DFT results

Crystal; Case; Theory; Remark; Result
clean GaP(110); reaction As4(g) → As4* (adsorption of a growth species), 1.25 nm² cell; HSE06-D3(BJ)//r2SCAN+rVV10; not checked against measurements; adsorption energy, negative when bound -1.14 eV
atomic S on the Si-terminated PtSi(011) surface; axes b < a < c, 1.3 S atoms/nm², most stable site; rev-vdW-DF2; this method missed its lab check on pure metals; adsorption energy of S relative to H2S(g) − H2(g) (negative = exothermic) -0.97 eV